Formula	Symmetry	System	Method	Remark	Result
Cu2HgSnS3Se	Cm	I_{Se} defect, site fraction 1/4	PET-MAD-S 1.6 (machine-learned potential)	-	energy of substitution 0.67 eV
ZrNbSe2Te2	C2/m	-	r2SCAN+D3(BJ)	-	average volume per atom 26.1 Å^3/atom
BaSr2Hf3O9	P4/mmm	v_{Hf}⁰ defect (site 2 of 2), supercell size: 30 atoms	HSE06	doubtful: the run may have ended in a false, metastable or unconverged electronic or spin state	theoretical energy gap between occupied and unoccupied states 0.028 eV; largest local magnetic moment (spin contribution) 0.693 μB
Mn3Sn2 (10-11) surface	R-3m	thickness t = 17.8 Å	PBEsol	not the ground state; doubtful	electron work function 4.59 eV
La2Zn2In (100) surface	P4/mbm	thickness t = 14.4 Å	N12	doubtful: it includes the strain energy of another functional's geometry	specific surface energy 1.04 J/m²
Pb6Se5Te	P-3m1	(10-10) surface, 7.5 Å film	r2SCAN	-	conduction band minimum below the vacuum level 4.06 eV
HfCuGaAl	Pmmm	In substituting for Ga, 1 in 8	r2SCAN	-	lattice parameter along the a axis 3.978 Å; lattice constant b 3.960 Å; c-axis length 4.042 Å; average distance from the dopant site to its 12 nearest neighbors 2.870 Å; per-atom volume change ΔV/V0 1.438 %
CsNa2As	Pmmn	v_{As}⁰ defect, supercell size: 32 atoms	r2SCAN	-	total magnetization of the cell 0.998 μB; largest local magnetic moment (spin contribution) 0.046 μB
Cd2HgS2Te (100) surface	I-4m2	thickness t = 4.3 Å	r2SCAN+D4	-	specific surface energy 0.34 J/m²
rutile-type RuO2 (100) surface	-	thickness t = 8.9 Å	r2SCAN	-	specific surface energy 1.74 J/m²
Ag2MnSnS4	I-42m	-	r2SCAN	-	D(E) averaged from about 0.4 eV below to about 0.4 eV above EF 0.023 states/eV per atom; degree of spin polarisation around EF 70.84 %; largest local magnetic moment (spin contribution) 4.348 μB
BaGeP2	I-42d	-	PBEsol	-	average volume per atom 25.0 Å^3/atom
Mg2Pt3Al	Cmmm	Cd substituting for Mg (site 3 of 3), 1 in 12	r2SCAN+D3(BJ)	doubtful: it includes the strain energy of another functional's geometry	energy of substitution 0.95 eV
Sc6SnSe5	C2/m	-	optPBE-vdW	-	D(E) averaged from about 0.4 eV below to about 0.4 eV above EF 0.584 states/eV per atom
RhPt2Al3	-	slab model of the (110) surface, around 8 angstroms thick, outermost aluminum swapped out for ruthenium	r2SCAN	-	magnetic moment per atom 0.54 μ_B/atom
ScPb2BiO6	P21/c	(010) surface, 8.8 Å film	r2SCAN	-	conduction band minimum below the vacuum level 4.72 eV
NiSb2	Pa-3	(001) surface, 9.3 Å film	SevenNet-0 (machine-learned potential)	-	specific surface energy 0.50 J/m²
ordered In0.5Ga0.5Te (101) surface	I4/mcm	thickness t = 10.4 Å	PBEsol	-	mean distance to the closest neighbouring atom 2.736 Å; film thickness measured between the outermost atomic centers 8.924 Å; shortest nearest-neighbor distance 2.494 Å
CaLaCuGa	F-43m	(110) surface, 10.2 Å film	HSE06	-	electron work function 3.00 eV
KRhSe2 (10-10) surface	P-3m1	thickness t = 6.6 Å	HISS+SOC	-	theoretical Eg (direct) 1.555 eV
InSnTe	R-3m	2D sheet, 1 layer thick	rev-vdW-DF2	-	formation enthalpy -0.14 eV per atom
Hf5Fe4Pd	P4/mmm	(101) surface, 12.1 Å film	HSE06	-	electron work function 3.90 eV
Hf6Fe5Rh	C2/m	-	PBEsol+DMFT	-	largest persistent d-electron local moment in the paramagnet 0.327 μB; largest equal-time local magnetic moment of any d shell 1.677 μB
SrIr4In6 (001) surface	I-42m	thickness t = 10.0 Å	optB88-vdW	-	electron work function 4.11 eV
La3W2N6	I4/mmm	-	HSE06	doubtful: it includes the strain energy of another functional's geometry	formation enthalpy -1.13 eV per atom
CaZr5N6	-	slab model of the (010) surface, approx. thickness: 15 Å, orientation: {110} (parent cubic basis), substitution: O for outermost N	HSE06	-	D(E) averaged from about 0.2 eV below to about 0.2 eV above EF 0.348 states/eV per atom
Ga2SSeTe (010) surface	Cc	thickness t = 6.9 Å	r2SCAN	-	theoretical Eg (direct) 1.377 eV
CsRbZn2P2	P-3m1	(11-20) surface, 4.1 Å film	HSE06	-	theoretical energy band gap 1.79 eV
ordered Cd0.75Mg0.125Zn0.125S0.75Se0.25	Fmm2	-	HSE06	-	theoretical energy band gap 2.14 eV
Hf5Rh4Zn	P4/mmm	(110) surface, 9.3 Å film	HISS	-	electron work function 4.15 eV
Cu2PSe4	I-42m	S substituting for Se, 1 in 20	PBEsol	-	D(E) averaged from about 0.4 eV below to about 0.4 eV above EF 0.599 states/eV per atom
Ir4InSe8	I-4m2	Ru_{Ir} defect, site fraction 1/8	PBEsol	-	D(E) averaged from about 0.4 eV below to about 0.4 eV above EF 0.315 states/eV per atom